Computed values

Crystal, Symmetry, System, Functional, Remark, Result
Ga2Al4N3P3, Cm, "Cd incorporated on the Ga sublattice (4-fold site), 1 in 4", GGA-PBEsol, doubtful, substitutional energy 1.49 eV
NaAlSe2, I-42d, "(110) surface, 11.7 Å film", GW (G0W0 from r2SCAN), -, calculated minimum vertical band gap 5.017 eV
TiMoSSe3, P-6m2, "V substituting for Ti, 1 in 6", r2SCAN+D3(BJ), -, substitutional energy 1.13 eV
W7Cr6 (10-11), R-3m, 8.2 Å film, HISS, doubtful: it includes the strain energy of another functional's geometry, surface energy per unit area 3.59 J m-2
ordered SrHf0.75Zr0.25O3, P-1, "K incorporated on the Sr sublattice (site 2 of 2), 1 in 8", r²SCAN, -, net μ_spin per cell 1 μB; largest atomic spin magnetic moment 0.079 μB
La5PSe4, I4/mmm, "neutral interstitial P, 30-atom cell", r²SCAN, -, density of states within about 0.4 eV of the Fermi energy 0.405 states/eV per atom
SrRhNiGa2 (100), I-4m2, 8.2 Å film, r²SCAN, -, surface energy per unit area 1.23 J m-2
TiMo2, -, "(110) thin film, about 11 Å thick, with Ta for the outermost Ti", HSE12s+SOC, -, calculated band-gap energy 0.00 eV
Ba2HgS3, Pnma, "neutral S vacancy (site 3 of 3), 48-atom cell", HSE, -, calculated maximum bandgap in the neighbourhood of the Fermi energy 2.064 eV; calculated energy separation between the highest filled and lowest empty states 2.064 eV
CaAu3Zn3 (0001), P6_3/m, 10.5 Å film, HSE, doubtful, density of states within about 0.2 eV of the Fermi energy 0.257 states/eV per atom
TiRuSi, Pnma, "Hf incorporated on the Ti sublattice, 1 in 8", BLYP, -, density of states within about 0.4 eV of the Fermi energy 0.566 states/eV per atom
Ta4Rh, -, "(110) thin film, about 10 Å thick ({310} on the underlying cubic axes), with Ti for the outermost Ta", r²SCAN, -, density of states within about 0.2 eV of the Fermi energy 1.050 states/eV per atom
AgAuGa2Se4, I-4, "Sn incorporated on the Ga sublattice (site 1 of 2), 1 in 10", r²SCAN, -, substitutional energy 1.50 eV
beta-InSe, P63/mmc, "Nb substituting for Se, 1 in 16", BEEF-vdW, -, net μ_spin per cell 0.997 μB; largest atomic spin magnetic moment 0.671 μB
Hf6In2S (111), Fm-3m, 10.5 Å film, GGA-PBEsol, -, WF 4.12 eV
Mg3RuRh2Sn3 (10-10), P-62m, 19.5 Å film, HSE, -, WF 4.22 eV
Ba3GaO5, I4/mcm, "neutral Ba vacancy (8-fold site), 36-atom cell, from the pure elements", OFR2, doubtful: it includes the strain energy of another functional's geometry, formation energy 8.64 eV
Cs2KCdF6, C2/m, "neutral Cs vacancy, 30-atom cell", GGA-PBEsol, -, mean radial displacement of the defect's first coordination shell (positive outward) 0.166 Å; maximum host-atom displacement Δr_max 0.344 Å
TiCrN2, P-3m1, "Sn incorporated on the Cr sublattice (site 1 of 2), 1 in 12", HSE, not the ground state, density of states within about 0.4 eV of the Fermi energy 0.185 states/eV per atom; electron spin polarization in an energy window around E_F -18.14 %; net μ_spin per cell 28.99 μB; largest atomic spin magnetic moment 2.664 μB
ordered CdS0.2Te0.8, Cm, -, r²SCAN, -, enthalpy of formation -0.60 eV per atom
CrAl3, -, "(0001) thin film, about 9 Å thick, with Zn for the outermost Al", HSE, -, WF 4.35 eV
Ba2CaFeO6, Fm-3m, -, BEEF-vdW, -, density of states within about 0.2 eV of the Fermi energy 0.435 states/eV per atom; electron spin polarization in an energy window around E_F -97.98 %; largest atomic spin magnetic moment 2.256 μB
Fe3Pd5, P4/mmm, "Cu incorporated on the Fe sublattice (site 1 of 2), 8.33% Cu", GGA-PBEsol, -, density of states within about 0.4 eV of the Fermi energy 0.786 states/eV per atom; electron spin polarization in an energy window around E_F -48.06 %; net μ_spin per cell 39.09 μB; largest atomic spin magnetic moment 3.148 μB
CaCu4Zn4, -, "(101) thin film, about 11 Å thick (on the ordered crystal's own axes)", HSE, -, calculated band-gap energy 0.00 eV
Hf4CN3 (110), P4/mmm, 6.8 Å film, SevenNet-0 (machine-learned potential), -, surface energy per unit area 1.39 J m-2
Ti3Mo2Si3, Amm2, "neutral Ti vacancy (8-fold site), 32-atom cell", N12, -, density of states within about 0.4 eV of the Fermi energy 0.796 states/eV per atom
PtNi3Al4, I4/mmm, "neutral Ni-on-Pt antisite, 32-atom cell, from the pure elements", r²SCAN, -, formation energy 0.76 eV
MgZn2S2Se (010), Imm2, 11.8 Å film, r²SCAN, -, calculated band-gap energy 2.75 eV
Zn3CuO4, Pm-3m, -, GGA-PBEsol, -, V/N 9.6 Å^3/atom
HgSbTeI (010), Cm, 8.5 Å film, TASK, -, conduction band minimum below the vacuum level 3.59 eV
Fe3Pt2Ni5, P4/mmm, "Al incorporated on the Ni sublattice (site 2 of 3), 20% Al", OFR2, -, density of states within about 0.4 eV of the Fermi energy 0.905 states/eV per atom; electron spin polarization in an energy window around E_F -49.96 %; net μ_spin per cell 10.8 μB; largest atomic spin magnetic moment 2.848 μB
LaBiO2Se, P2_1/m, -, GGA-PBEsol, -, bulk elastic modulus 80 GPa